First-principles data

According to HSE12s, Ti5Ta (P-62m) (+2.4% uniaxial strain along [0001]) has a calculated band gap of 0.0 eV.
At the GLLB-SC level, 2H delafossite silver aluminum oxide (+6.75% [0001]/[11-20] shear strain) (remark: doubtful) shows a hole mass (harmonic mean over directions) of 4.290 m_e.